{"formula": "fluorine-doped GeO2 in the rutile (P42/mnm) structure (F on 3.12% of O sites, 2.2×10²¹ F atoms per cm³)", "case": "periodic array of neutral dopants, at the undoped r2SCAN lattice, no spin-orbit coupling", "xc": "HSE06 on r²SCAN geometries", "remark": "this method missed its lab check", "c-axis optical effective mass of the undoped host at the same electron density in the rigid-band approximation [m_e]": 0.464, "optical effective mass for E ⊥ c (pure host, rigid bands, equal electron count) [m_e]": 0.572}
{"formula": "wurtzite CdS (P63mc) with Al on 2.78% of the Cd sites (5.5×10²⁰ cm⁻³)", "case": "periodic array of neutral dopants, at the undoped r2SCAN+rVV10 lattice, no spin-orbit coupling", "xc": "r2SCAN", "remark": "the same calculation in HSE06 missed its lab check", "c-axis optical effective mass of the undoped host at the same electron density in the rigid-band approximation [m_e]": 0.354, "optical effective mass for E ⊥ c (pure host, rigid bands, equal electron count) [m_e]": 0.387}
{"formula": "rhombohedral InGaZnO4 (R3m) with Br substituting for 6.25% of the O (3.1×10²¹ dopants per cm³)", "case": "crystal with Ga and Zn in separate layers, periodic array of neutral dopants, site beside 1 Ga and 3 Zn, at the undoped r2SCAN lattice, site symmetry 3m, no spin-orbit coupling", "xc": "HSE06 on r²SCAN geometries", "remark": "this method missed its lab check; the structure may be peculiar to so small a cell", "c-axis optical effective mass of the undoped host at the same electron density in the rigid-band approximation [m_e]": 1.05, "optical effective mass for E ⊥ c (pure host, rigid bands, equal electron count) [m_e]": 0.532}
{"formula": "α-Ga2O3 (R-3c) with Hf on 3.12% of the Ga sites (1.3×10²¹ cm⁻³)", "case": "periodic array of neutral dopants, at the undoped r2SCAN lattice, no spin-orbit coupling", "xc": "HSE06 on r²SCAN geometries", "remark": "this method missed its lab check", "c-axis optical effective mass of the undoped host at the same electron density in the rigid-band approximation [m_e]": 0.439, "optical effective mass for E ⊥ c (pure host, rigid bands, equal electron count) [m_e]": 0.414}